DFT results

crystal, case, functional, Zr–S distance (center to ligand) [Å], angle subtended at Zr by two S atoms [deg]
gaseous Zr(SH)3⁺, "singlet, cation of: tris(sulfanyl)zirconium", ωB97X-D3(BJ), 2.346, 113